| compound | space group | system | theory | remark | bulk modulus [GPa] |
|---|---|---|---|---|---|
| MgHgCdS3 | #156 | - | GGA-PBEsol | - | 60 |
| IrPd5Si3 | #119 | - | HSE | - | 190 |
| CsBaTeF | P4/nmm | - | PET-MAD-S 1.6+D3(BJ) (machine-learned potential) | - | 26 |
| Hf3Ga5 | #47 | - | SevenNet-l3i5 (machine-learned potential) | - | 106 |
| SrCaNi2Al6 | #38 | - | PET-OMat-S (machine-learned potential) | - | 70 |
| Rh2Al2Si | #164 | - | HSE | - | 185 |
| Cu2AlInO4 | #166 | in the Cu2InGaO4 lattice | HSE | - | 131 |
| MnRhTe | #216 | - | r²SCAN | - | 114 |
| BaCo2Ge | #194 | - | SevenNet-l3i5 (machine-learned potential) | - | 81 |
| Mn5Fe | #8 | - | GGA-PBEsol | - | 315 |
| Ta3Ru3AgAl | #25 | - | PET-MAD-S 1.6 (machine-learned potential) | - | 189 |
| Sr4AuZn3 | Pmm2 | - | GGA-PBEsol | - | 30 |
| K2ZrTaO6 | #225 | - | r²SCAN | - | 170 |
| Rb3CsAg2Bi2 | #6 | - | PET-OMat-S (machine-learned potential) | - | 12 |
| Hf2Ni3CuGa2 | #156 | - | PET-OMat-S (machine-learned potential) | - | 147 |
| IrSn2 | #225 | - | r²SCAN | - | 129 |
| CuAlF6 | P-3 | - | SevenNet-l3i5 (machine-learned potential) | - | 35 |
| TiSeS4 | #10 | - | PET-OMAD-S+D3(BJ) (machine-learned potential) | doubtful: it relaxed to a cell whose proportions differ from the given one's by over 8% | 52 |
| Fe3Al5 | #123 | - | PET-OMat-S (machine-learned potential) | - | 149 |
| TaRh3B | Pm-3m | on the lattice of HfRh3B | PET-MAD-S 1.6 (machine-learned potential) | - | 204 |
| Ta5Au | C2/m | - | PET-MAD-S 1.6 (machine-learned potential) | - | 167 |
| Ti6IrPd | #200 | - | SevenNet-l3i5 (machine-learned potential) | - | 161 |
| Ta6WPd | #139 | - | GGA-PBEsol | - | 228 |
| YIr2Zn3 | #191 | - | GGA-PBEsol | - | 152 |